Computed values

amorphous InGaZnO4 with a surface OH density of 6.9 nm⁻², gain peak (mostly the symmetric C-H stretch of CH3 bonded to Ga) in the infrared difference spectrum (after less before, reacting groups only, field normal to the surface, 20 cm-1 line width) of the step O-GaMe2* + H2O → O-GaMe(OH)* + CH4 (earlier: GaMe3 binds at O-H and loses Me as CH4), 1.2 nm² cell | r2SCAN+rVV10 (remark: such values missed their lab check in r2SCAN+rVV10; one small patch, and a learned potential made the glass; the product may have lower forms) | harmonic wavenumber 3035 cm-1